trigonal Mg2EuAs2 in P-3m1 by DFT-PBEsol (remark: doubtful) -> electronic density of states near the Fermi level (within about 0.2 eV) 1.104 states/eV per atom
InRhTe2 in R-3m by HSE12s -> electronic density of states near the Fermi level (within about 0.2 eV) 0.453 states/eV per atom, average Fermi velocity 5.678 10⁵ m/s